compound, case, functional, remark, result
the reaction CCCHO* → HCO* + C2* on Mo(111), -, optB88-vdW//rev-vdW-DF2, the same calculation in rev-vdW-DF2 missed its lab check, "E_TS − E_IS, with the adsorbed reactant as initial state 0.36 eV"
WCl6(a) → WCl5(a) + Cl(a) on the Si-terminated (112) face of the tetragonal polymorph of WSi2, -, optB88-vdW//rev-vdW-DF2, "the same calculation in rev-vdW-DF2 missed its lab check; the barrier may be too low, as DFT didn't follow the whole path", "E_TS − E_IS, with the adsorbed reactant as initial state 0.02 eV; saddle-point energy with respect to the gaseous reactant -2.40 eV"
bond-breaking step (CH3)3CNH2* → CH3C(CH2)(CH3)NH2* + hydrogen adatom on rhodium (111) with a preadsorbed NH density of 7.9 nm⁻², periodic surface cell of 1.01 square nanometres, RPBE//rev-vdW-DF2, "the layer rearranges into a higher form than its reference, and a lower one may exist; the reactant is unbound in this method, so this means little", "E_TS − E_IS, with the adsorbed reactant as initial state 2.91 eV"
the reaction SiBr3I* → SiBr2I* + Br* on Si-terminated C54-TiSi2(111), -, rev-vdW-DF2, this method missed its lab check, "E_TS − E_IS, with the adsorbed reactant as initial state 0.32 eV; saddle-point energy with respect to the gaseous reactant -0.23 eV"
dissociation of adsorbed CH3C(CH2)CH3 into adsorbed CH3C(CH)CH3 and H on Cu(111), -, r²SCAN+rVV10//rev-vdW-DF2, the same calculation in rev-vdW-DF2 missed its lab check, "E_TS − E_IS, with the adsorbed reactant as initial state 1.39 eV; saddle-point energy with respect to the gaseous reactant 0.67 eV"
"1,3-cyclohexadiene dissociation (C6H8* → cyclo-CH2CHCHCHCHCH* + H*) on Ru(10-15)", "chd: 1,3-cyclohexadiene", rev-vdW-DF2, this method missed its lab check, "E_TS − E_IS, with the adsorbed reactant as initial state 0.24 eV; saddle-point energy with respect to the gaseous reactant -2.81 eV"
the reaction IrF* → Ir* + F* on Ir(111) precovered with 7.8 O per nm², 1.03 nm² cell, r²SCAN+rVV10//rev-vdW-DF2, "the same calculation in rev-vdW-DF2 missed its lab check on clean surfaces' barriers; the barrier may be too high, as the path starts above the reactants' lowest state", "E_TS − E_IS, with the adsorbed reactant as initial state 1.01 eV; activation energy of the reverse reaction from the separately adsorbed products 0.74 eV; coverage-induced shift of the transition-state energy from its clean-surface value, both relative to the gas phase 0.66 eV"
*CH4 → *CH3 + *H on the Al/Sc-terminated Al3Sc(111) facet, -, r²SCAN+rVV10//rev-vdW-DF2, the same calculation in rev-vdW-DF2 missed its lab check, "E_TS − E_IS, with the adsorbed reactant as initial state 1.45 eV; saddle-point energy with respect to the gaseous reactant 1.25 eV"
the reaction BBB* → B2* + B* on Si-terminated tetragonal MoSi2(112), -, RPBE//rev-vdW-DF2, "the saddle has no imaginary mode on a rigid slab; the surface itself rearranges; the barrier may be too low, as DFT didn't follow the whole path", "E_TS − E_IS, with the adsorbed reactant as initial state 1.12 eV"
cyclo[CH2CH2CH2CHCHCH]* → chd* + H* on Ni(111), "chd: 1,3-cyclohexadiene", r²SCAN+rVV10//rev-vdW-DF2, the same calculation in rev-vdW-DF2 missed its lab check, "E_TS − E_IS, with the adsorbed reactant as initial state 0.59 eV"
elementary step CH3CH(CH3)NCHCNCH(CH3)CH3* + * → CH3CH(CH3)NCHC* + CH3CH(CH3)N* on Si-terminated CoSi2(111), -, optB88-vdW//rev-vdW-DF2, the same calculation in rev-vdW-DF2 missed its lab check, "E_TS − E_IS, with the adsorbed reactant as initial state 1.13 eV"
"loss of one H atom from adsorbed CH3CHCH2 to the surface, forming CH3CHCH* and H*, on Si-terminated Mo3Si(110)", -, optB88-vdW//rev-vdW-DF2, the same calculation in rev-vdW-DF2 missed its lab check, "E_TS − E_IS, with the adsorbed reactant as initial state 0.70 eV; saddle-point energy with respect to the gaseous reactant -0.02 eV"
the reaction Pt(cyclo[CH2CH2CHCHCH2CHCHCH])(CH3)2* → Pt(CH3)2* + cyclo[CH2CH2CHCHCH2CHCHCH]* on Si-terminated PtSi(011) (axes b < a < c), -, r²SCAN+rVV10//rev-vdW-DF2, the same calculation in rev-vdW-DF2 missed its lab check; the saddle is mainly another motion than the bond's breaking, "E_TS − E_IS, with the adsorbed reactant as initial state 1.14 eV"
the reaction Ir(EtCp)(cod)* → Ir(cyclo[CH2CH2CHCHCH2CHCHCH])(EtCp)* + H* on Al/Ir-terminated IrAl(110), "cod: 1,5-cyclooctadiene", r²SCAN+rVV10//rev-vdW-DF2, the same calculation in rev-vdW-DF2 missed its lab check, "E_TS − E_IS, with the adsorbed reactant as initial state 0.39 eV; saddle-point energy with respect to the gaseous reactant -0.76 eV"
reaction Ni(CH2CHCH2)(Cp)* → Ni(Cp)* + CH2CHCH2* on Al/Ni-terminated NiAl(110) precovered with 2.1 CH2CHCH2 per nm², periodic surface cell of 0.94 square nanometres, optB88-vdW//rev-vdW-DF2, the same calculation in rev-vdW-DF2 missed its lab check on clean surfaces' barriers; DFT didn't follow the whole path, "E_TS − E_IS, with the adsorbed reactant as initial state 0.99 eV; saddle-point energy with respect to the gaseous reactant 0.09 eV"
the reaction CH3C(C)C(CH)CH3* → CH3C(C)C(C)CH3* + H* on Ru/Si-terminated CsCl-type RuSi(110), -, rev-vdW-DF2, this method missed its lab check, "E_TS − E_IS, with the adsorbed reactant as initial state 0.35 eV"